First-principles data

HSE06 predicts that interstitial Co in monoclinic HfO2 (space group P21/c) (net spin 1 μB at charge +2 and 2 μB at charge +1) (remark: a lower electronic state was found; such values missed their lab check) has an E(q = +2, R_eq of q = +1) − E(q = +2, R_eq of q = +2) of 1.33 eV, a mean number of phonons emitted (Huang–Rhys factor) on relaxing in charge state +2 from the charge +1 geometry of 26, an effective mode energy in charge state +2, one-dimensional +2/+1 configuration coordinate of 47 meV, an E(q = +1, R_eq of q = +2) − E(q = +1, R_eq of q = +1) of 1.32 eV, a mean number of phonons emitted (Huang–Rhys factor) on relaxing in charge state +1 from the charge +2 geometry of 28 and an effective mode energy in charge state +1, one-dimensional +2/+1 configuration coordinate of 42 meV.